gaseous Fe(acac)2 (name: bis(acetylacetonato)iron) was studied in ωB97M-V//ωB97X-D3(BJ), where its Fe 3d weight in the hole orbital created by vertical ionization equals 91 %, its C 2p weight in the hole orbital created by vertical ionization equals 7 % and its root-mean-square radius of the orbital emptied on vertical ionisation equals 1.2 Å.

gaseous FeH(CO) (name: carbonylhydridoiron) was studied in ωB97M-V//ωB97X-D3(BJ), where its Fe 3d weight in the hole orbital created by vertical ionization equals 81 %, its C 2p weight in the hole orbital created by vertical ionization equals 9 %, its O 2p weight in the hole orbital created by vertical ionization equals 8 % and its root-mean-square radius of the orbital emptied on vertical ionisation equals 1.2 Å.

gaseous Fe(CO)4(NCMe) (name: (acetonitrile)tetracarbonyliron) was studied in ωB97M-V//ωB97X-D3(BJ), where its Fe 3d weight in the hole orbital created by vertical ionization equals 61 %, its C 2p weight in the hole orbital created by vertical ionization equals 19 %, its O 2p weight in the hole orbital created by vertical ionization equals 13 %, its C 2s weight in the hole orbital created by vertical ionization equals 4 % and its root-mean-square radius of the orbital emptied on vertical ionisation equals 1.5 Å.

gaseous FeI2(CO)3 (name: tricarbonyldiiodoiron) was studied in ωB97M-V//ωB97X-D3(BJ) (remark: a ground state's spin is unsure), where its Fe 3d weight in the hole orbital created by vertical ionization equals 70 %, its I 5p weight in the hole orbital created by vertical ionization equals 27 % and its root-mean-square radius of the orbital emptied on vertical ionisation equals 1.7 Å.